Computed values

When CuMg2Zn (Cmcm) is calculated with r2SCAN meta-GGA, the lightness (L*) is 92, the a* is 0.00, the CIELAB b* is 0.00 and the CIELAB chroma C* is 0.00. When Ga5LaPt2 (Immm) is calculated with r2SCAN meta-GGA, the bulk elastic modulus is 106 GPa.